{"compound": "iPrOH adsorbed on bare bixbyite In2O3(111)", "system": "coverage 0.56 × 10¹⁴ cm⁻², molecular state", "method": "r2SCAN+rVV10", "shortest bond from adsorbate O to surface In [Å]": 2.39, "shortest hydrogen bond (O-H···O, from the adsorbate's H to the acceptor) [Å]": 1.77, "largest change in O-H bond length on adsorption [Å]": 0.035, "largest change in C-O bond length on adsorption [Å]": 0.017}